- W2PtIr in Amm2, No. 38: vdW-DF3-opt2 D(E) averaged from about 0.2 eV below to about 0.2 eV above E_F 0.755 states/eV per atom
- Cs2S in Fm-3m, No. 225: hybrid DFT (HSE06) formation energy -1.08 eV per atom [experiment: Cs2S (Pnma): formation enthalpy = -1.243 eV/atom (single crystal, 298 K)]
- Zn2Sc3InO8 in R-3m, No. 166: DFT (PBEsol) Hill shear modulus 69.92 GPa, Hill-averaged Young's modulus 182.8 GPa, elastic constant C11 267.3 GPa, elastic constant C12 111.4 GPa, elastic constant C13 100.8 GPa
- ZnGa2Te2Se2 in C2, No. 5: hybrid DFT (HSE06) Γ-point frequency of the computational cell's topmost phonon branch 239.4 1/cm
- Cd2OTe in I-42d, No. 122, +3% biaxial strain in the (001) plane, other dimensions held: DFT (PBEsol) D(E) averaged from about 0.2 eV below to about 0.2 eV above E_F 0.161 states/eV per atom, E(ε) − E(0) 16.54 meV atom⁻¹, average in-plane stress (tensile positive) 3.561 GPa
- MnP-type PdSi in Pnma, -2.4% uniaxial strain along [001]: DFT (LDA) D(E) averaged from about 0.2 eV below to about 0.2 eV above E_F 0.274 states/eV per atom
- CSi9 in R3m, No. 160: DFT (PBEsol) bulk modulus 99 GPa
- D019 Fe3Ga, +1.6% biaxial strain in the (10-10) plane: PBEsol+SOC magnetic moment 1.63 μB per atom